Calculated properties

crystal	space group	case	theory	remark	result
MgMnCoPt	P-42m	-	PBEsol	-	near-Fermi-level density of states (DOS, window half-width ≈ 0.4 eV) 0.813 states/eV per atom; spin polarization near the Fermi level 19.55 %; ΔE vs. F-43m order 15.55 meV atom⁻¹
SrAgGe3	I4mm	-	HSE06	-	near-Fermi-level density of states (DOS, window half-width ≈ 0.2 eV) 0.220 states/eV per atom
monoclinic molybdenum(IV) telluride	-	-	optPBE-vdW	-	near-Fermi-level density of states (DOS, window half-width ≈ 0.4 eV) 0.362 states/eV per atom
Mg6Te5Se	C2/m	-3.6% uniaxial strain along [010]	WC	-	atomic volume 24.9 Å3/atom
Zn3Bi2S2Cl8	C2/m, no. 12	-	r2SCAN+D4	-	m_e* 0.78 m₀
Mn5Fe	Cm, no. 8	(100) biaxial strain, ε = +0.8%	HSE06	-	atomic volume 10.2 Å3/atom
Ir2Rh4Al3Ga3	Pmmm, no. 47	under uniaxial strain of +1.6% in the [100] direction	v2-sregTM	doubtful: the average over energy may be far from the value at the Fermi level itself, and can even change the other way	near-Fermi-level density of states (DOS, window half-width ≈ 0.4 eV) 0.348 states/eV per atom
Ti5Co2	C2/c	-	PBEsol	-	G_VRH 35.45 GPa; Young's modulus (Voigt–Reuss–Hill average) 96.30 GPa; Poisson's ratio (Voigt–Reuss–Hill average) 0.358; longitudinal sound speed in the polycrystalline material 5.288 km s⁻¹; v_t (polycrystal) 2.485 km s⁻¹; θ_D from elastic constants 339.5 K
Rb3CoH6	Fm-3m, no. 225	-	N12	-	lowest q = 0 optical phonon frequency ν_opt (minus sign if imaginary) 73.13 cm⁻¹
ScIrRuB2	I-4m2, no. 119	-	HSE06	-	atomic volume 12.2 Å3/atom
TaSe5	Cmcm	at 3 GPa	r2SCAN-L	-	theoretical energy band gap 0.00 eV
Cs2CeI6	P-3m1, no. 164	-	PET-OMat-S (machine-learned potential)	-	atomic volume 50.4 Å3/atom
CaAuBi	P63mc	+1.5% biaxial strain in the (0001) plane	PET-MAD-S 1.6 (machine-learned potential)	-	strain energy per atom 4.492 meV atom⁻¹; average in-plane stress (σ_xx + σ_yy)/2 (tensile > 0) 1.787 GPa
Y3PdNiCuSi3	P-6	+1.2% biaxial strain in the (0001) plane	HSE06	-	theoretical energy band gap 0.00 eV
HfPt2Se3Te3	P31m, no. 157	-	r2SCAN-L	doubtful: it includes the strain energy of another functional's geometry	E_form -0.60 eV atom⁻¹
C5RuSe5	C2/c, no. 15	-	r2SCAN0	-	theoretical lowest direct band-gap energy E_dir 2.728 eV
Au2CdTe2	P2_1/m, no. 11	-	PET-OMat-S (machine-learned potential)	-	lowest q = 0 optical phonon frequency ν_opt (minus sign if imaginary) -42.96 cm⁻¹
A15 V3Ir	-	+4.5% shear, axes [110] and [001]	MS2	doubtful	near-Fermi-level density of states (DOS, window half-width ≈ 0.2 eV) 0.621 states/eV per atom
SrCo2NiF8	P2/m, no. 10	-	HSE06	not the ground state	theoretical energy band gap 4.64 eV
LiYbCu2P2	P-3m1, no. 164	-	HSE06	-	atomic volume 15.2 Å3/atom
HfZrRuCo	F-43m	-	MACE-MPA-0 (machine-learned potential)	-	G_VRH 53.63 GPa; Young's modulus (Voigt–Reuss–Hill average) 144.5 GPa; elastic modulus C11 236.9 GPa; elastic modulus C12 118.3 GPa; elastic modulus C44 50.12 GPa; Poisson's ratio (Voigt–Reuss–Hill average) 0.347
Ir5Ni4	I4/mmm, no. 139	in the Co5Ni4 lattice	r2SCAN	-	theoretical energy band gap 0.00 eV
AsAuF6	Fm-3m, no. 225	-	r2SCAN	doubtful	directionally averaged hole effective mass (harmonic mean) 2.569 m₀
WMo2Se6	P-6m2	-3% biaxial strain in the (0001) plane	DD-r2SCANH	-	theoretical lowest direct band-gap energy E_dir 2.245 eV